BaPbZr₂O₆ (space group Pmm2), ε_[001] = +1%, uniaxial by DFT (PBE) -> hole mass (harmonic mean over directions) 0.733 m_e